Calculated properties

Calculations on InAsTe3 (P21/m) with r²SCAN with spin–orbit coupling (remark: The undoped crystal's own electrons and holes change the coefficient by 10 μV/K or more up to 10²⁰ per cm³ at 300 K, up to 10²¹ at 600 K and up to 10²¹ at 900 K, and the second set's often at heavier doping and lower temperature too. Those values, of which some even have their sign reversed, hang on the overlap, and on giving electrons and holes the same relaxation time. r2SCAN can close a real gap. HSE06 gives these bands a gap of 0.09 eV) yield a Seebeck coefficient S of the undoped material in its most conductive direction at room temperature of -24 μV/K, a Seebeck coefficient S of the undoped material in its most conductive direction at 600 K of -54 μV/K, a Seebeck coefficient S of the undoped material in its most conductive direction at 900 K of -79 μV/K, a thermoelectric power of the undoped crystal along its second-best conducting axis at room temperature of 11 μV/K, a thermoelectric power of the undoped crystal along its second-best conducting axis at 600 K of -51 μV/K and a thermoelectric power of the undoped crystal along its second-best conducting axis at 900 K of -97 μV/K.

Calculations on electrons as charge carriers in AgAuS (P21/m) with r²SCAN with spin–orbit coupling (remark: The undoped crystal's own electrons and holes change the coefficient by 10 μV/K or more up to 10¹⁸ per cm³ at 600 K and up to 10¹⁹ at 900 K, and the second set's often at heavier doping and lower temperature too. Those values hang on the gap, and on giving electrons and holes the same relaxation time. r2SCAN usually makes a gap too narrow. HSE06 gives these bands a gap of 0.75 eV) yield a peak relaxation-time-normalized power factor at room temperature of 2.4 ×10¹⁰ W/(m K² s), a peak relaxation-time-normalized power factor at 600 K of 6.5 ×10¹⁰ W/(m K² s) and a peak relaxation-time-normalized power factor at 900 K of 12 ×10¹⁰ W/(m K² s).

With r²SCAN with spin–orbit coupling, we obtain for mobile holes (h⁺) in HoAgTe2 (P-421m) (remark: The undoped crystal's own electrons and holes change the coefficient by 10 μV/K or more up to 10¹⁸ per cm³ at 900 K, and the second set's often at heavier doping and lower temperature too. Those values hang on the gap, and on giving electrons and holes the same relaxation time. r2SCAN usually makes a gap too narrow. In the DFT code and without spin-orbit coupling, HSE06 gives these bands a gap of 1.42 eV) a thermoelectric power at room temperature and a carrier density of 1e+18 cm⁻³ of 394 μV/K, a thermoelectric power at room temperature and a carrier density of 1e+19 cm⁻³ of 221 μV/K, a thermoelectric power at room temperature and a carrier density of 1e+20 cm⁻³ of 100 μV/K and a thermoelectric power at room temperature and a carrier density of 1e+21 cm⁻³ of 36 μV/K.

Calculations on electrons as charge carriers in alpha-Na2S2 with r²SCAN with spin–orbit coupling (remark: The undoped crystal's own electrons and holes change the coefficient by 10 μV/K or more up to 10¹⁸ per cm³ at 900 K, and the second set's often at heavier doping and lower temperature too. Those values hang on the gap, and on giving electrons and holes the same relaxation time. r2SCAN usually makes a gap too narrow. HSE06 gives these bands a gap of 1.89 eV) yield a thermoelectric power at room temperature and a carrier density of 1e+18 cm⁻³ of -511 μV/K, a thermoelectric power at room temperature and a carrier density of 1e+19 cm⁻³ of -317 μV/K, a thermoelectric power at room temperature and a carrier density of 1e+20 cm⁻³ of -152 μV/K and a thermoelectric power at room temperature and a carrier density of 1e+21 cm⁻³ of -77 μV/K.

Calculations on V2O5 (Pbam) with DFT (r2SCAN) yield an electron Fröhlich parameter αe of 2.89, an electron-polaron binding energy Eb of 191 meV, a m*_pol (electron) of 2.2 m0 and an average LO phonon energy of 66 meV.

With r²SCAN+rVV10 and r²SCAN, we obtain for SrSn3S4 (Pm) an average LO phonon energy of 28 meV.

Calculations on MgTiRhAl (F-43m) with DFT (r2SCAN) yield a vibrational contribution to the free energy at 50 K of 44 meV atom⁻¹, a vibrational contribution to the free energy at 100 K of 42 meV atom⁻¹, a vibrational contribution to the free energy at 200 K of 30 meV atom⁻¹, a vibrational contribution to the free energy at 298 K of 8 meV atom⁻¹, a vibrational contribution to the free energy at 600 K of -100 meV atom⁻¹ and a vibrational contribution to the free energy at 1000 K of -301 meV atom⁻¹.

With DFT (r2SCAN), we obtain for tetragonal Nb5Ge3 a √⟨u_c²⟩ of Nb at 298 K of 0.061 Å, a root mean square atomic displacement (Nb, ⊥ c, 298 K) of 0.059 Å, a √⟨u_c²⟩ of Ge at 298 K of 0.066 Å and a root mean square atomic displacement (Ge, ⊥ c, 298 K) of 0.058 Å.